First-principles data

formula, system, functional, remark, atomic s spin population ρ_s in the PAW sphere [electrons], p component of the local spin magnetization in the PAW sphere [electrons], d contribution to the atomic spin moment inside the PAW sphere [electrons]
amorphous In-Ga-Zn oxide (In:Ga:Zn = 4:1:1), "In atom (neighbours O at 2.04, 2.07, 2.10, 2.12 and 2.23 Å; nearest metal In at 3.19 Å; 2.45 Å from the defect) at an O vacancy (charge +1; the missing O was bonded to 3 In and 1 Zn; nearest metals In at 2.0 Å, In at 2.3 Å, Zn at 2.4 Å, In at 2.4 Å and Zn at 3.2 Å)", DFT-r2SCAN, a learned potential made the glass; it may ionize in a larger cell; this form is never the stable one in HSE06, 0.003, -0.001, 0.000
amorphous indium gallium zinc oxide with an atomic ratio of In:Ga:Zn = 2:1:3, "Zn atom (neighbours O at 1.87, 1.88 and 1.96 Å; nearest metal Ga at 2.96 Å; 2.08 Å from the defect) at an O vacancy (charge +1; the missing O was bonded to 2 In and 2 Zn; nearest metals In at 1.9 Å, Zn at 2.1 Å, In at 2.4 Å, Zn at 2.5 Å and Zn at 3.5 Å)", HSE06 on r²SCAN geometries, a learned potential made the glass; this form is never the stable one in HSE06, 0.007, 0.018, 0.016